Q: What does r2SCAN+rVV10 give for a lone N2 molecule on free-standing monolayer 1H-MoS2 with one Mo and its full shell of six S neighbours removed (at the penetration transition state) (remark: the gas bonds to the opening on its way, and may stay there; the molecule can also react with the sheet)?
A: The centre-of-mass height above the mid-plane of the sheet is 2.85 Å, the in-plane separation between the molecular center of mass (COM) and the center of the defect is 1.28 Å, the acute angle between the molecular axis and the normal to the sheet is 24 deg, the net charge of the molecule from Bader analysis is -0.06 e, the min. r(N_mol···Mo_sheet) is 2.83 Å and the r_NN of the molecule is 1.101 Å.